Within rev-vdW-DF2, O2 adsorbed on Ir(111) precovered with 1.9 (EtCp) per nm² (1.61 nm² cell) is found to have a d_min(O–Ir), adsorbate O to surface Ir of 1.99 Å and a d_O–O of the adsorbed species of 1.44 Å.
The reaction Ru(tmm)(CO)3 → Ru(tmm)(CO)2* + CO (Ru(tmm)(CO)3 = tricarbonyl(trimethylenemethane)ruthenium) at a full inhibitor layer of acetic acid (bound by AcOH + OH* → C2H3O2* + H2O; 4.1 per nm²) on amorphous MoO3 with 4.1 OH per nm² (a model of molybdenum's native oxide) (1.46 nm² cell) was studied in r2SCAN+rVV10 (remark: not checked against measurements; a structure isn't fully relaxed; one patch of a glass that a learned potential made; the reference layer relaxed to a lower form), where its reaction energy from the separated reactants to the adsorbed products equals 0.55 eV and its reaction energy from the separated reactants to the separated products equals 0.73 eV.
HfCp(NMe2)3 adsorbed on β-Si3N4(0001) with 6.0 OH and 6.0 NH per nm² (coverage 0.67 per nm², reacted: HfC11H24N3 (with H from the surface, on O)) was studied in rev-vdW-DF2//r2SCAN+rVV10 (remark: not checked against measurements; the surface is metastable, as it has a lower form; other products may be lower), where its adsorption energy of the reacted state relative to the gas-phase molecule (negative if exothermic) equals -1.15 eV.
Re single atom on defective free-standing graphene with one C vacancy was studied in HSE06+rVV10 on r2SCAN+rVV10 geometries (remark: the same calculation in r2SCAN+rVV10 missed its lab check; a second code binds it more weakly), where its binding energy at the global-minimum site with respect to the free atom, positive if bound equals 7.96 eV and its relative energy of the permeation transition state (reference: isolated atom) equals -4.20 eV.
aqueous [Pb(HO2)(H2O)5]⁺ (pentagonal pyramidal, singlet, ligand bound by 1 O, protonated at O; ligand, in any protonation state: peroxide) was studied in B3LYP-D4/C-PCM with 12 explicit outer waters, where its mean length of the bonds between Pb and ligand O equals 2.351 Å, its average Pb–O distance to the coordinated water molecules equals 2.710 Å, its number of solute–H···OH₂ hydrogen bonds to the outer waters equals 10 and its number of H-bonds accepted from outer-shell waters equals 6.
An inhibitor layer of pyridine (bound by pyridine → C5H4N* + H*) on bare C54-TiSi2(001) (1.57 nm² cell) was studied in optB88-vdW//r2SCAN+rVV10 (remark: r2SCAN+rVV10 missed its lab check on layers' densities and losses; the slab has a lower form), where its ΔE_rxn per added molecule, 3.8 → 4.5 nm⁻² equals 0.22 eV.
Within LAK on r2SCAN geometries, a Zn atom (neighbours O at 1.96, 2.04, 2.07, 2.07 and 2.39 Å; nearest metal In at 2.97 Å; 2.18 Å from the defect) at interstitial H (charge +1; as a hydroxyl; nearest metals Zn at 2.2 Å, In at 2.5 Å, In at 2.6 Å, In at 2.7 Å and In at 2.9 Å) in amorphous In-Ga-Zn oxide (In:Ga:Zn = 10:1:1) (remark: such values missed their lab check; a learned potential made the glass) is found to have a ⁶⁷Zn C_Q of -16.0 MHz and an EFG asymmetry parameter η of 0.24.
Ca single atom + V_Se(top) + V_Se(bottom), same column, in free-standing 1H-WSe2 monolayer (at its adsorption site) was studied in r2SCAN+rVV10, where its electrons lost by Ca according to Bader charge analysis equals 1.45 e, its local magnetic moment on the Ca atom from Hirshfeld partitioning equals 0.00 Bohr magnetons, its total magnetic moment equals 0 Bohr magnetons, its minimum Ca–W separation equals 3.07 Å and its minimum Ca–Se separation equals 3.15 Å.
A Ga atom (bonded to 4 O; 3.78 Å from the defect) at interstitial H (charge -1; as H on metal; nearest metals Ga at 1.7 Å, In at 2.0 Å, In at 2.7 Å, Ga at 3.1 Å and Ga at 3.1 Å) in a-InGaZnO4 model prepared by cooling at 270 K/ps was studied in HSE06 on r2SCAN geometries (remark: such values missed their lab check; a learned potential made the glass; usually not the lowest form at this charge; the sign means little, as η is near 1), where its ⁷¹Ga quadrupolar coupling constant C_Q equals 13.1 MHz.
The reaction Al* + 3 F* + SiCl4(g) → AlF2Cl(g) + SiFCl3(g) at the added Al atom (originally bonded to 5 F) on α-AlF3(01-12) with one extra AlF3 formula unit (lateral cell area of 1.92 nm²) was studied in rev-vdW-DF2//r2SCAN+rVV10 (remark: r2SCAN+rVV10 missed its lab check on which materials etch), where its overall reaction energy, normalized per atom removed equals 2.61 eV.
a single Mo adatom at a close-packed step, with Ta in every second site of its edge, of Mo(110) was studied in r2SCAN+rVV10 (remark: this method missed its lab check on barriers; the slab's magnetism may be an artefact; the added element's arrangement is assumed), where its migration barrier on the upper terrace, by hopping equals 0.717 eV, its hopping activation energy along the base of the step equals 0.691 eV, its step-descent barrier by hopping, from the upper step edge equals 2.145 eV, its Ehrlich-Schwoebel (ES) barrier, hopping mechanism, as descent saddle minus terrace saddle equals 1.691 eV, its step-edge exchange barrier for downward transport, referenced to the adatom at the upper edge equals 0.792 eV and its Ehrlich–Schwöbel barrier via atomic exchange (saddle-point energy at the step minus that on the terrace) equals 0.337 eV.
Within r2SCAN+rVV10//rev-vdW-DF2, the dissociation of CH3CHC* into CH2CHC* and H* on N-terminated ε-TaN(10-11) (remark: not checked against measurements) is found to have an energy change of the surface reaction, each species adsorbed on its own of -0.97 eV.
The reaction O-[C4H12NSi]* + HfCp(OMe)3 → O-Hf(C5H5)(OMe)2* + [C4H12NSi]OMe (HfCp(OMe)3 = (cyclopentadienyl)trimethoxohafnium) at a full inhibitor layer of bis(dimethylamino)dimethylsilane (bound by SiMe2(NMe2)2 + H* → SiC4H12N* + C2H7N; 1.7 per nm²), less one molecule per cell, on amorphous HfO2 with 6.7 OH per nm² (1.19 nm² cell) was studied in ωB97M-V//r2SCAN+rVV10 (remark: not checked against measurements; one patch of a glass that a learned potential made), where its ΔE‡ relative to the separated reactants equals -0.36 eV, its E_a from the adsorbed state equals 1.87 eV, its reaction energy from the separated reactants to the adsorbed products equals -0.56 eV and its reaction energy from the separated reactants to the separated products equals 0.57 eV.
the solution-phase Si-Si bond oxidation of SiH2(SiH3)-SiH3 (Si cluster model, oxidizer: HOCl, solvent: water) (3 extra explicit waters, c(etchant) = 1 mol/L, oxidation in one step) was studied in DLPNO-CCSD(T)/CBS//B3LYP-D4 plus ωB97M-V/SMD solvation (remark: this method missed its lab check), where its free energy of the pre-reaction complex with respect to the isolated reactants at 25 °C equals 32.1 kJ/mol, its Gibbs energy of the transition state relative to the separated reactants (2 Si-O bonds form, Si-Si breaks, O-Cl breaks and 2 H transfers, 25 °C) equals 118.2 kJ/mol and its ΔG(separated reactants → product complex) at 25 °C equals -390.2 kJ/mol.
The etch step (*Si)GeHF2 + HCl(g) → *SiH + GeHClF2(g) (HCl breaking the last Ge-Si back bond) on Si(111), with one H on each top Si atom (1.15 nm² cell) was studied in r2SCAN+rVV10 (remark: not checked against measurements), where its adsorption energy of the pre-reaction complex (negative if exothermic) equals -0.27 eV, its reaction energy from separated reactants to separated products equals -0.16 eV, its relative energy of the adsorbed product state (separated reactants = 0) equals -0.35 eV and its desorption energy E_des of the volatile product equals 0.19 eV.
Within RPBE//rev-vdW-DF2, the Mo2N(001) slab (β phase, Mo/N termination) with MoI adsorbed (remark: the same calculation in rev-vdW-DF2 missed its lab check) is found to have an E_form (ref. Mo(s), HI(g), H2(g)) of 0.14 eV.
Within r²SCAN, Al on In's site next to C on O's site in bixbyite In2O3 in Ia-3 (charge +2, on the In site with 6 O at 2.13 to 2.23 Å, atom: C with 2 O at 1.29 Å and 1 Al at 1.91 Å, part of the defect) is found to have a C Bader charge q (ground state) of 1.00 e.
P on O's site in hexagonal La2O3 in P-3m1 (on the 2d site with 4 La + 3 O neighbours at a mean 2.60 Å, in the growth that favours it most, with chemical potentials relative to the elements of -0.62 eV for P and -4.12 eV for O) was studied in r2SCAN with HSE06 band edges (remark: an unsure finite-size correction; not checked against measurements), where its defect formation energy ΔH_D,q (q = +5, E_F = E_V) equals -11.22 eV.
a single Mo_Rh defect on a site 0.7 Å under the stepped (211) surface of Rh was studied in rev-vdW-DF2 (remark: this method missed its lab check on pure metals), where its substitution energy E_sub (Mo on the Rh site, elemental solid reference states) equals -0.74 eV and its energy change on moving the impurity to this site from an equivalent site 4.5 Å below the surface equals 0.12 eV.
C2/m β-Ga2O3 with 1.11% Cl substitution on the O sublattice (6.3×10²⁰ dopants/cm³) (periodic array of neutral dopants, site beside 3 Ga (1 of them tetrahedral), at the undoped r2SCAN lattice, no spin-orbit coupling) was studied in r²SCAN (remark: not checked against measurements), where its doped-to-undoped band velocity ratio at the Fermi surface, corrected for supercell band folding equals 1, its retained spectral weight (unfolded band, Fermi surface) equals 99 %, its Cl band character at E_F equals 0.6 % and its wavefunction weight of the undoped band on the replaced atom at k_F equals 0.6 %.
Within ωB97M-V/SMD//B3LYP-D4, the second transition state in the aqueous cleavage of the Si-O bond of Si(C2H5)(OH)2-OSiH3 (a cluster model of a low-k film or a silane's monolayer) by acid hydrolysis with H3O⁺ (3 further explicit waters, etchant at 1 mol/L, associative path; at this point: Si-O breaks and H transfer) is found to have a Si–O(leaving group) Wiberg bond index of 0.26, a net atomic charge of the silicon centre from intrinsic atomic orbitals of 1.79 e and a q_IAO(leaving O) of -0.85 e.
Within r2SCAN molecular dynamics, one impact of a neutral 5 eV F atom on bare (111) face of Cu (at normal incidence, aiming point 0.1 Å from the highest Cu atom, line of incidence 0.10 Å from surface Cu and 1.36 Å from Cu at a depth of 2.1 Å, substrate at 0 K, depths relative to the highest substrate atom, positive into the substrate) (remark: the total energy wasn't well conserved; one trajectory, not a mean) is found to have an increase in potential energy at t = 1.1 fs of -1.91 eV, an increase in potential energy at t = 8.4 fs of -3.16 eV, an increase in potential energy at t = 15.2 fs of -2.29 eV, an increase in potential energy at t = 20.1 fs of 3.44 eV, an increase in potential energy at t = 29.2 fs of -3.20 eV and an increase in potential energy at t = 40.9 fs of 0.10 eV.
aqueous [Hg(NH2OH)(H2O)5]²⁺ (distorted octahedral, singlet, ligand bound by 1 amine N, protonated at O on N; ligand, in any protonation state: hydroxylamine) was studied in B3LYP-D4/C-PCM with no outer waters, where its maximum harmonic vibrational wavenumber equals 3842 cm^-1.
Within scalar-relativistic r2SCAN, the isolated neutral Ag–In diatomic system (lowest-energy state found, ratio of the interatomic potential to the unscreened nuclear repulsion) (remark: not checked against measurements) is found to have a screening function at an interatomic distance of 0.35 Å of 0.0932, a screening function at an interatomic distance of 0.4 Å of 0.0735, a screening function at an interatomic distance of 0.45 Å of 0.0597, a screening function at an interatomic distance of 0.5 Å of 0.0494, a screening function at an interatomic distance of 0.6 Å of 0.0338 and a screening function at an interatomic distance of 0.7 Å of 0.0226.
A Fe interstitial (Fe_{i}) in 4H-SiC (N↑ − N↓ equivalent to 3 μB at q = +1 and 2 μB at q = 0, higher-lying local minimum at q = 0) was studied in DD-r2SCAN (remark: such barriers missed their lab check, and real ones can be far lower), where its classical electron-capture energy barrier from the crossing of the configuration-coordinate curves, initial charge +1 equals 0.92 eV, its Marcus-theory energy barrier to electron capture, initial charge +1 equals 0.38 eV, its classical hole-capture energy barrier from the crossing of the configuration-coordinate curves, initial charge 0 equals 1.58 eV and its Marcus barrier height for hole trapping at the defect with charge 0 equals 2.17 eV.
Within rev-vdW-DF2 on r2SCAN+rVV10 geometries, the reaction Si-Si + NH3 → Si-NH2 + H-Si of one molecule with one Si-Si bond in amorphous SiC:H with a hydrogen content of 42 at.% (simulation cell Si40C44H60) (one representative bond, r = 2.31 Å, attacked atom Si (neighbors H ×1, C ×2, Si ×1), leaving atom Si (neighbors C ×2, Si ×2, angles to the bond 103°/113°/114°)) (remark: the same calculation in r2SCAN+rVV10 missed its lab check on reaction energies; the glass is a bond-switching model) is found to have an E(product) − E(empty glass) − E(free molecule) of 1.07 eV.
Within a collision-limit estimate on r2SCAN-D4//PBE0-D3(BJ), the gas-phase reaction Zr(OMe)3(OEt) → Zr(OMe)3 + OEt (remark: not checked against measurements) is found to have a log10 of the upper limit to the high-pressure-limit rate constant (s⁻¹) at 200 °C of -28.9, a log10 of the upper limit to the high-pressure-limit rate constant (s⁻¹) at 300 °C of -20.3 and a log10 of the upper limit to the high-pressure-limit rate constant (s⁻¹) at 400 °C of -14.2.
An O atom (neighbours Zn at 1.89 Å (which has 4 O), Zn at 1.93 Å (4 O), Zn at 1.95 Å (4 O), Zn at 1.96 Å (4 O)) in In-Zn-O in the amorphous phase (In:Zn at. ratio 1:3) (quenched sample no. 4, free of defects) was studied in r2SCAN ΔSCF (remark: not checked against measurements; a learned potential made the glass), where its O 1s BE shift vs. mean O BE of the defect-free film equals -0.01 eV.
HfCp(NMe2)3 adsorbed on fluorinated wurtzite ZnO(10-10), with 11.9 F per nm² (0.50 intact molecules per nm²) was studied in ωB97M-V//r2SCAN+rVV10 (remark: not checked against measurements; the surface is metastable, as it has a lower form; a bond of the surface opens), where its E_ads (negative for stable adsorption) equals -2.70 eV.
substitutionally doped 2H-WSe2 (P63/mmc, As on Se, site fraction 6.25%, N_As = 2.0×10²¹ cm⁻³) (bulk layered compound, periodic impurities in the neutral charge state, lattice vectors from r2SCAN+rVV10 before doping, SOC off) was studied in r2SCAN on r2SCAN+rVV10 geometries (remark: the same calculation in HSE06 missed its lab check), where its optical (conductivity) effective mass of holes in the c direction (undoped host, RBA, same carrier density) equals 1.45 m0 and its m_opt,⊥c of the pristine host under rigid-band hole doping to the same carrier concentration equals 0.760 m0.
Within r2SCAN+rVV10, one Xe atom in compacted SiO2 glass (energetically preferred site in one glass model, centered 2.77 Å from the nearest atom of the unperturbed network, closest approach Xe–O at 3.00 Å, guest at rest) (remark: the glass is a bond-switching model) is found to have a Bader topological charge of Xe of 0.06 e, a maximum displacement d_max of any glass atom of 0.25 Å and a glass strain energy of 0.29 eV.
Within LC-ωPBE-D3(BJ)/SMD//B3LYP-D4, the splitting of the Ti–N bond of Ti(OH)3-NHTi(OH)3 (a molecular model of the oxidised surface of titanium nitride) on reaction with H2SO4 in water (extra explicit H2O: 3, etchant: 1 mol/L, preassociated, pathway: metal binds incoming ligand first) (remark: this method missed its lab check; no saddle was found, so a constrained structure stands in for it; includes the metal's uptake of water; the metal may hold too few waters; forms with a further bridge, which can be much lower, were left out) is found to have a G_rel of the 3rd TS (Ti-N bond-breaking step, T = 25 °C, zero at isolated reactants) of -46.6 kJ/mol.